{"formula": "[Hf(C6H4NO2)(OH)3(H2O)2] in water", "case": "capped octahedral, singlet, ligand bound by 1 carboxyl O and 1 ring N; ligand, in any protonation state: picolinate", "xc": "B3LYP-D4/C-PCM with 12 explicit outer waters", "mean bond length from Hf to the ligand's carboxyl O [Å]": 2.225, "mean bond length from Hf to the ligand's ring N [Å]": 2.408, "mean bond length from Hf to hydroxide [Å]": 2.066, "mean bond length from Hf to water [Å]": 2.303, "number of hydrogen bonds donated to the outer waters": 6, "number of hydrogen bonds accepted from the outer waters": 7}